subsurface hydrogen occupying an interstitial position in Mo(111), weakest-bound of 8 H_ads per cell (15.5 nm⁻²) taken to its lowest-energy site with depth between 2.15 and 4.3 Å, the rest remaining H_ads by rev-vdW-DF2 => wavenumber ν̃ of the lowest of three localised hydrogen vibrations in a static lattice 1038 cm^-1, second lowest of the three H normal-mode frequencies in a rigid host 1459 cm^-1, highest of the three vibrational frequencies of H (host atoms fixed) 1511 cm^-1